Simulation summary

* an extra H atom in amorphous Ta50Si20N30, mean over cells, no tunneling: PBEsol + harmonic transition-state theory on rescaled r²SCAN geometries and vibrations (remark: not checked against measurements; for H in metallic glasses such barriers are mostly above the measured ones; a learned potential made the glass; may be off by several orders of magnitude) log₁₀ D (D in m²/s) at 25 °C -22.8, log₁₀ D (D in m²/s) at 100 °C -19.5, log₁₀ D (D in m²/s) at 400 °C -13.5
* OCCH2CO adsorbed on the Ir(100) surface: r²SCAN+rVV10//rev-vdW-DF2 (remark: the same calculation in rev-vdW-DF2 missed its lab check) formation energy (gas-phase references: H2O, CH4, H2) 3.38 eV
* reaction TiCpCl3(g) + 7/6 Si3H8(g) → TiSi2(s) + 3/2 SiCl2(g) + 5/2 C2H4(g) + 13/6 H2(g): ωB97M(2) with measured sublimation enthalpies and rev-vdW-DF2's formation energy of the solid (remark: the same calculation in ωB97M-V missed its lab check) ΔH_r at 298 K 1.95 eV
* cobalt aluminide in Pm-3m, random distribution of interstitial oxygen, 6.1 per 100 lattice sites, begun with parallel moments, atoms at rest, averaged over directions, two spin channels in parallel: PBEsol + Kubo-Greenwood (remark: not checked against measurements; spin mixing could raise it; the interstitials may not be on their most stable site; another site could change it twofold or more; not fully relaxed) ρ_res 167 μΩ-cm, specific residual resistivity of the defects ρ_0/c 27 μΩ cm per % of sites